Simulation summary

We ran DFT (LDA) on polar orthorhombic (Pca21) ZrO2 with In on 3.12% of the cation sites and Ta on 3.12% of the cation sites (stress-free, one quasi-random Zr30InTaO64 cell, uniform polarization reversal with the polar and spacer layers swapping roles) (remark: not checked against measurements) and found that its energy difference between the reversed and initial states at fixed dopant positions is -0.5 meV per formula unit and its ferroelectric polarization P<sub>s</sub> along c, half of the total reversal 2P_s is 56.3 μC cm⁻².

When polar orthorhombic Hf<sub>0.5</sub>Zr<sub>0.5</sub>O<sub>2</sub> (space group 29) with a cation-site Ti fraction of 6.25% ((111) epitaxial film, biaxial strain of +2%, alloy modelled by one Hf<sub>15</sub>Zr<sub>15</sub>Ti<sub>2</sub>O<sub>64</sub> SQS, spatially uniform switching where the spacer layers turn polar and the polar layers turn into spacers) is calculated with r²SCAN+rVV10 (remark: not checked against measurements), the energy difference between the reversed and initial states at fixed dopant positions is 0.1 meV per formula unit, the ferroelectric polarization P<sub>s</sub> along c, half of the total reversal 2P_s is 44.6 μC cm⁻² and the out-of-plane spontaneous polarisation is 25.5 μC cm⁻².

When polar orthorhombic (Pca21) ZrO2 with Y on 3.12% of the cation sites and Nb on 3.12% of the cation sites (stress-free, one quasi-random Zr30YNbO64 cell, uniform polarization reversal with the polar and spacer layers swapping roles) is calculated with DFT-r2SCAN (remark: not checked against measurements), the energy difference between the reversed and initial states at fixed dopant positions is 0.3 meV per formula unit and the ferroelectric polarization P<sub>s</sub> along c, half of the total reversal 2P_s is 51.2 μC cm⁻².

When Pca2_1 ZrO<sub>2</sub>:(Gd,Ge) with 6.25% Gd and 3.12% Ge on the cation sublattice and 1.56% charge-compensating V_O on the O sublattice (zero external stress, single Zr<sub>29</sub>Gd<sub>2</sub>GeO<sub>63</sub> SQS cell, concerted ferroelectric switching via tetragonal geometry) is calculated with DFT (LDA) (remark: not checked against measurements), the energy difference between the reversed and initial states at fixed dopant positions is 23.0 meV per formula unit and the ferroelectric polarization P<sub>s</sub> along c, half of the total reversal 2P_s is 45.2 μC cm⁻².

When polar o-Hf<sub>0.5</sub>Zr<sub>0.5</sub>O<sub>2</sub> co-doped on the cation sublattice with Lu (6.25%) and Ta (6.25%) (stress-free, one SQS (Hf<sub>14</sub>Zr<sub>14</sub>Lu<sub>2</sub>Ta<sub>2</sub>O<sub>64</sub>), homogeneous switching, polar layers become spacers and spacers become polar) is calculated with DFT (LDA) (remark: not checked against measurements), the energy difference between the reversed and initial states at fixed dopant positions is -1.6 meV per formula unit and the ferroelectric polarization P<sub>s</sub> along c, half of the total reversal 2P_s is 56.6 μC cm⁻².

We ran r²SCAN+rVV10 on polar orthorhombic Hf<sub>0.25</sub>Zr<sub>0.75</sub>O<sub>2</sub> (space group 29) with a cation-site Ge fraction of 6.25% (stress-free, one SQS (Zr<sub>23</sub>Hf<sub>7</sub>Ge<sub>2</sub>O<sub>64</sub>), homogeneous switching, polar layers become spacers and spacers become polar) (remark: not checked against measurements) and found that its energy difference between the reversed and initial states at fixed dopant positions is 0.6 meV per formula unit and its ferroelectric polarization P<sub>s</sub> along c, half of the total reversal 2P_s is 43.5 μC cm⁻².

We ran DFT (LDA) on antimony-doped ZrO<sub>2</sub> in the polar Pca2_1 phase, Sb on 6.25% of cation sites with compensating V_O on 1.56% of O sites (zero external stress, single Zr<sub>30</sub>Sb<sub>2</sub>O<sub>63</sub> SQS cell, concerted ferroelectric switching via tetragonal geometry) (remark: not checked against measurements) and found that its energy difference between the reversed and initial states at fixed dopant positions is 33.7 meV per formula unit and its ferroelectric polarization P<sub>s</sub> along c, half of the total reversal 2P_s is 48.3 μC cm⁻².

When Ce-substituted polar orthorhombic HfO<sub>2</sub> (6.25% of cation sites) with plane-by-plane dopant filling of adjacent cation planes normal to the Pca2_1 c axis (polarization flipped uniformly in a stress-free Hf<sub>30</sub>Ce<sub>2</sub>O<sub>64</sub> cell, polar layers and nonpolar spacers trading roles) is calculated with r²SCAN+rVV10 (remark: not checked against measurements), the energy difference between the reversed and initial states at fixed dopant positions is -1.0 meV per formula unit and the ferroelectric polarization P<sub>s</sub> along c, half of the total reversal 2P_s is 51.6 μC cm⁻².

We ran r²SCAN+rVV10 on Pca2_1 HfO<sub>2</sub>:(Y,Si) with 6.25% Y and 3.12% Si on the cation sublattice and 1.56% charge-compensating V_O on the O sublattice (stress-free, one SQS (Hf<sub>29</sub>Y<sub>2</sub>SiO<sub>63</sub>), homogeneous switching, polar layers become spacers and spacers become polar) (remark: not checked against measurements; includes an atom's hop to another site) and found that its energy difference between the reversed and initial states at fixed dopant positions is 25.1 meV per formula unit and its ferroelectric polarization P<sub>s</sub> along c, half of the total reversal 2P_s is 44.1 μC cm⁻².

We ran r²SCAN+rVV10 on aluminum-doped HfO<sub>2</sub> in the polar Pca2_1 phase, Al on 18.8% of cation sites with compensating V_O on 4.69% of O sites (stress-free, one SQS (Hf<sub>26</sub>Al<sub>6</sub>O<sub>61</sub>), homogeneous switching, polar layers become spacers and spacers become polar) (remark: not checked against measurements; the polar phase is strongly distorted) and found that its energy difference between the reversed and initial states at fixed dopant positions is 6.0 meV per formula unit and its ferroelectric polarization P<sub>s</sub> along c, half of the total reversal 2P_s is 28.0 μC cm⁻².

We ran DFT-PBEsol on polar orthorhombic (Pca21) Hf0.5Zr0.5O2 with Ga on 3.12% of the cation sites and Ta on 3.12% of the cation sites (stress-free, one quasi-random Hf15Zr15GaTaO64 cell, uniform polarization reversal with the polar and spacer layers swapping roles) (remark: not checked against measurements) and found that its energy difference between the reversed and initial states at fixed dopant positions is -0.9 meV per formula unit and its ferroelectric polarization P<sub>s</sub> along c, half of the total reversal 2P_s is 52.4 μC cm⁻².

When polar o-ZrO<sub>2</sub> co-doped on the cation sublattice with Y (6.25%) and Ta (6.25%) ((001)-oriented film at +2% epitaxial strain, biaxial, one Zr<sub>28</sub>Y<sub>2</sub>Ta<sub>2</sub>O<sub>64</sub> special quasirandom structure, uniform switching through the t-phase) is calculated with DFT-PBEsol (remark: not checked against measurements; the tetragonal structure is no minimum here, so the path may pass by others), the energy difference between the reversed and initial states at fixed dopant positions is -3.6 meV per formula unit and the ferroelectric polarization P<sub>s</sub> along c, half of the total reversal 2P_s is 45.4 μC cm⁻².

When w-AlN:Cr with Cr at 41.7% of cation sites (σ = 0, Al<sub>28</sub>Cr<sub>20</sub>N<sub>48</sub> SQS (one configuration), homogeneous P reversal, wurtzite → h-BN-like → inverted wurtzite) is calculated with DFT-PBEsol (remark: not checked against measurements; an electronic state is unsure; a structure has almost no gap, so the k-mesh may be too coarse), the energy difference between the reversed and initial states at fixed dopant positions is -2.5 meV per formula unit.

We ran DFT-r2SCAN on polar orthorhombic (Pca21) HfO2 with Mg on 6.25% of the cation sites and compensating vacancies on 3.12% of the O sites (stress-free, one quasi-random Hf30Mg2O62 cell, uniform polarization reversal with the polar and spacer layers swapping roles) (remark: not checked against measurements) and found that its energy difference between the reversed and initial states at fixed dopant positions is 35.1 meV per formula unit and its ferroelectric polarization P<sub>s</sub> along c, half of the total reversal 2P_s is 44.9 μC cm⁻².

When polar orthorhombic (Pca21) HfO2 with Al on 6.25% of the cation sites and compensating vacancies on 1.56% of the O sites, with the dopants filling adjacent cation planes in turn, normal to the polar phase's c axis (stress-free, Hf30Al2O63 cell, uniform polarization reversal with the polar and spacer layers swapping roles) is calculated with DFT-PBEsol (remark: not checked against measurements), the energy difference between the reversed and initial states at fixed dopant positions is 26.5 meV per formula unit and the ferroelectric polarization P<sub>s</sub> along c, half of the total reversal 2P_s is 47.9 μC cm⁻².